Calculated properties

low-density a-InGaZnO₄ (ρ = 5.53 g/cm³), O atom (bonded to 1 In, 1 Ga and 1 Zn; 2.87 Å from the defect) at interstitial H (charge -1; as H on metal; nearest metals Ga at 1.6 Å, In at 2.5 Å, In at 2.5 Å, Zn at 2.6 Å and Ga at 2.6 Å) by DFT (r2SCAN) (remark: such values missed their lab check; a learned potential made the glass; usually not the lowest form at this charge) => ¹⁷O quadrupole coupling constant (C_Q) 4.61 MHz, electric-field-gradient (EFG) asymmetry η 0.86